Calculated properties

tetragonal Co<sub>4</sub>NiAl<sub>5</sub> (space group P4/mmm, #123) / GGA-PBEsol / atomic volume: 11.4 Å3/atom
monoclinic LiCu<sub>8</sub> (space group C2/m, #12) / r²SCAN / atomic volume: 11.5 Å3/atom
LaRhGa4Si2 (space group P4/mmm) / LDA / atomic volume: 17.6 Å3/atom
triclinic SnGe<sub>2</sub>C<sub>3</sub>Si<sub>2</sub> (space group P1, #1) / OFR2 / atomic volume: 14.3 Å3/atom
monoclinic Pb<sub>2</sub>MgGeSe<sub>2</sub>S<sub>2</sub> (space group C2, #5) / PET-OMat-S (machine-learned potential) / atomic volume: 24.7 Å3/atom
tetragonal CaNiRuGe<sub>2</sub> (space group I-4m2, #119) / r²SCAN / atomic volume: 17.1 Å3/atom
hexagonal Be<sub>2</sub>Ru (space group P6<sub>3</sub>/mmc, #194) / GGA-PBEsol / atomic volume: 9.4 Å3/atom
triclinic MnFeCo<sub>3</sub>Ni<sub>2</sub>Pd (space group P-1, #2) / GGA-PBEsol / atomic volume: 11.3 Å3/atom
tetragonal BaSrLa<sub>2</sub>F<sub>10</sub> (space group I4/mmm, #139) / GGA-PBEsol / atomic volume: 14.6 Å3/atom
rhombohedral ordered In<sub>0.75</sub>Ga<sub>0.25</sub>Te (space group R-3m, #166) / PET-MAD-S 1.6 (machine-learned potential) / atomic volume: 29.0 Å3/atom
orthorhombic Mn<sub>7</sub>As<sub>2</sub>P<sub>2</sub> (space group Amm2, #38) / GGA-PBEsol / atomic volume: 12.3 Å3/atom
hexagonal Hf<sub>5</sub>ZrO<sub>6</sub> (space group P-6, #174) / HSE06 / atomic volume: 12.5 Å3/atom
trigonal K<sub>2</sub>AgCoH<sub>6</sub> (space group P-3m1, #164) / PET-OMat-S (machine-learned potential) / atomic volume: 14.5 Å3/atom
trigonal PdAg<sub>5</sub>Sn<sub>2</sub> (space group P3m1, #156) / GGA-PBEsol / atomic volume: 18.4 Å3/atom
orthorhombic PbGe<sub>2</sub>Si<sub>5</sub> (space group Fmm2, #42) / optB88-vdW / atomic volume: 23.6 Å3/atom
Ag4Hg2Ge2Te3SSe4 (space group P1) / PET-OMat-S+D3(BJ) (machine-learned potential) / atomic volume: 27.5 Å3/atom